First-principles data

crystal	case	method	remark	result
H_i in a-In₂O₃	avg. over sites	r²SCAN + transition-state theory	a learned potential made the glass; not checked against measurements	log10 of the lowest-barrier hop's rate per second (charge +1, the proton moves to another O, at 100 °C) 6.9; log10 of the lowest-barrier hop's rate per second (charge +1, the proton moves to another O, at 250 °C) 8.6; log10 of the lowest-barrier hop's rate per second (charge +1, the proton moves to another O, at 400 °C) 9.5
single H trapped at an O vacancy in amorphous In–Zn–O with an In:Zn cation ratio of 1:2	avg. over sites	DD-PBE0 + transition-state theory with r²SCAN prefactors	a learned potential made the glass; not checked against measurements; in r2SCAN it would probably ionise first at some sites	log10 of the lowest-barrier hop's rate per second (charge +1, from H on metal to a hydroxyl, at 100 °C) -3.3; log10 of the lowest-barrier hop's rate per second (charge +1, from H on metal to a hydroxyl, at 250 °C) 1.4; log10 of the lowest-barrier hop's rate per second (charge +1, from H on metal to a hydroxyl, at 400 °C) 4.1